PBEsol predicts that Ru at the Σ9 (114)[1-10] symmetric tilt grain boundary in fcc Rh (one solute atom per 1.23 nm²) (remark: the same calculation in r2SCAN missed its lab check) has a segregation energy at the most stable site, relative to a substitutional site in bulk Rh (negative = favorable segregation) of -0.06 eV.